Simulation summary

thallium(I) iodide (TlI), (110)-oriented slab, roughly 15 Å in thickness, outermost Tl sites occupied by In by DFT-LDA => electron affinity 4.24 eV
rhombohedral GeSiCSn [R3m] by DFT (PBE) => formation energy 0.37 eV per atom
TaGa3, (100) film, about 10 Å thick, with Cd for the outermost Ga by DFT (PBE) => N(E) within ~0.2 eV of E_F 0.601 states/eV per atom
(100) tetragonal RhNiAs surface [P4/nmm], slab thickness = 7.1 Å by r2SCAN meta-GGA (remark: doubtful: it includes the strain energy of another functional's geometry) => γ_surf 1.65 J/m²
alpha-lithium gallate, neutral Va_Li center, 28-site supercell by DFT (PBE) => total spin magnetic moment of the cell 0.998 Bohr magnetons, largest single-site spin moment (m_max) 0.067 Bohr magnetons
monoclinic Pt3PdGeSi3 [Pm], neutral Va_Si center (next to 2 Pd, 4 Pt and 2 Si), relative to the pure elements, supercell of 32 atoms by r2SCAN meta-GGA => formation enthalpy 0.89 eV
(110) orthorhombic BaSrPt2Sb6 surface [Amm2], slab thickness = 10.6 Å by MACE-MPA-0 (machine-learned potential) => γ_surf 0.24 J/m²
rhombohedral GST124 (GeSb2Te4) [R3m], Se_Te center (next to 3 Sb), 1/16 substitution by rev-vdW-DF2 => calculated highest occupied to lowest unoccupied eigenvalue gap 0.186 eV, calculated max. energy gap near E_F 0.206 eV
monoclinic Al3V3C4O4 [Pm], F_O center (next to 3 V), 12.5% F substitution by DFT (PBE) => N(E) within ~0.4 eV of E_F 0.321 states/eV per atom, spin polarisation near the Fermi level 61.36 %, total spin magnetic moment of the cell 5.233 Bohr magnetons, largest single-site spin moment (m_max) 1.121 Bohr magnetons
beta-magnesium chloride, atomically thin sheet, 2-layer stack by DFT-LDA => electron affinity 2.76 eV
(0001) trigonal tellurium surface [P3121], slab thickness = 17.9 Å by rSCAN (remark: doubtful: it includes the strain energy of another functional's geometry) => γ_surf 0.48 J/m²
body-centered cubic lithium metal, neutral Li_i center, 54-site supercell by DFT (PBE) => N(E) within ~0.4 eV of E_F 0.474 states/eV per atom